{"compound": "Co3Cu4", "space_group": "R3m", "method": "PBEsol", "volume [Å³ per atom]": 10.9}